DFT results

r2SCAN gives Ir2TiSi (space group Cmcm) a minimum iridium–silicon bond distance d_min of 2.45 Å and a minimum iridium–titanium bond distance d_min of 2.68 Å.